[r²SCAN] InGaZnO4 (space group R3m) doped with 3.1×10²¹ cm⁻³ B on 25% of the Zn sites, crystalline, Ga and Zn in distinct layers, ordered neutral dopants, lattice constants fixed at pristine r2SCAN values, dopant site symmetry m, SOC neglected (remark: not checked against measurements; the host is distorted throughout the cell; another form is close in energy, and other methods may prefer it): shift of the conduction band edge on doping (aligned at the host's cores) = -0.117 eV, spectral weight kept by the conduction band edge = 93 %, share of the conduction band edge on B = 1.0 %
[TASK on r2SCAN+rVV10 geometries] WSe2 (2H polytype, P63/mmc) containing 3.2×10²⁰ N atoms per cm³ on 1% of its Se lattice sites, layered bulk, periodic dopants (q = 0), undoped r2SCAN+rVV10 cell, w/o SOC (remark: not checked against measurements; its carriers are neither clearly free nor bound): shift of the conduction band edge on doping (aligned at the host's cores) = 0.032 eV, spectral weight kept by the conduction band edge = 96 %, share of the conduction band edge on N = 0.1 %, spin splitting of the conduction band edge (minority minus majority) = 0.010 eV
[LAK on r2SCAN geometries] Ga-doped diamond (Fd-3m) with [Ga] = 1.4×10²¹ cm⁻³ (0.781 at.% on C sites), without spin-orbit coupling, periodic arrangement of neutral dopant atoms, undoped bulk r2SCAN cell dimensions (remark: not checked against measurements; its carriers are neither clearly free nor bound): shift of the conduction band edge on doping (aligned at the host's cores) = 0.043 eV, spectral weight kept by the conduction band edge = 96 %, share of the conduction band edge on Ga = 1.4 %, spin splitting of the conduction band edge (minority minus majority) = 0.009 eV
[TASK on r2SCAN geometries] Se-substituted R3m InGaZnO4 (O-site fraction 1.56%, dopant density 7.7×10²⁰ cm⁻³), Ga, Zn in separate layers, ordered array of neutral dopants, site adjacent to 1 Ga and 3 Zn atoms, undoped-host r2SCAN cell, site point group 3m, SOC off (remark: not checked against measurements; another form is close in energy, and other methods may prefer it): shift of the conduction band edge on doping (aligned at the host's cores) = 0.039 eV, spectral weight kept by the conduction band edge = 98 %, share of the conduction band edge on Se = 0.7 %